DFT-PBE gives As on the S site (As_S) in ordered CdSe0.75S0.25 (space group P-43m) (1/4 substitution) an a of 6.150 Å, an average bond length at the dopant site (4 nearest neighbors) of 2.621 Å and a ΔV/V (per-atom volumes) of 0.718 %. DFT (r2SCAN) predicts that Al3Ga3As4P2 (space group P1) (remark: doubtful) has an electron effective mass of 0.36 m₀.